Calculated properties

r2SCAN+U run on Tl₅Np₂Cl₁₂ (P1) finished: average Tl Bader charge = 0.76 e, average Np Bader charge = 2.22 e, average Cl Bader charge = -0.69 e
r2SCAN run on Mn₂NbAl (P4/mmm) finished: average Mn Bader charge = -0.44 e, average Nb Bader charge = 0.46 e, average Al Bader charge = 0.42 e
r2SCAN run on Sr2ZnMoO6 (Fm-3m) finished: average Sr Bader charge = 1.66 e, average Zn Bader charge = 1.41 e, average Mo Bader charge = 2.86 e, average O Bader charge = -1.26 e
r2SCAN run on MgPdAu₆ (P6̄m2) finished: average Mg Bader charge = 1.65 e, average Pd Bader charge = 0.08 e, average Au Bader charge = -0.29 e
r2SCAN run on Mg₂ZrCu (P4mm) finished: average Mg Bader charge = 0.94 e, average Zr Bader charge = -0.02 e, average Cu Bader charge = -1.87 e
r2SCAN run on SrMg3Al (P21/m) finished: average Sr Bader charge = 1.23 e, average Mg Bader charge = 0.69 e, average Al Bader charge = -3.29 e
r2SCAN run on NbPd₂Au (Pm) finished: average Nb Bader charge = 1.53 e, average Pd Bader charge = -0.44 e, average Au Bader charge = -0.64 e
r2SCAN run on La₆AgIn₂ (P6̄2m) finished: average La Bader charge = 0.79 e, average Ag Bader charge = -1.63 e, average In Bader charge = -1.55 e
r2SCAN run on Cd₂SiAs₄ (Pnma) finished: average Cd Bader charge = 0.59 e, average Si Bader charge = 1.18 e, average As Bader charge = -0.59 e
r2SCAN+U run on NaCePuCl₆ (P4₂nm) finished: average Na Bader charge = 0.89 e, average Ce Bader charge = 2.03 e, average Pu Bader charge = 1.73 e, average Cl Bader charge = -0.77 e
r2SCAN run on Co₂Rh₂IrPt₂ (C2/m) finished: average Co Bader charge = 0.51 e, average Rh Bader charge = -0.01 e, average Ir Bader charge = -0.33 e, average Pt Bader charge = -0.33 e
r2SCAN+U+rVV10 run on Mo₂O₅ (Pmmn) finished: average Mo Bader charge = 2.63 e, average O Bader charge = -1.05 e
r2SCAN run on Zr5Ga2Si2 (Cmce) finished: average Zr Bader charge = 1.28 e, average Ga Bader charge = -1.48 e, average Si Bader charge = -1.71 e
r2SCAN+rVV10 run on K₃Np₂PuSe₆ (C2/m) finished: average K Bader charge = 0.80 e, average Np Bader charge = 1.80 e, average Pu Bader charge = 1.72 e, average Se Bader charge = -1.29 e
r2SCAN run on Ir₃Ga₇ (Im3̄m) finished: average Ir Bader charge = -1.32 e, average Ga Bader charge = 0.57 e
r2SCAN run on Hf3SiN (Cmcm) finished: average Hf Bader charge = 1.32 e, average Si Bader charge = -2.00 e, average N Bader charge = -1.96 e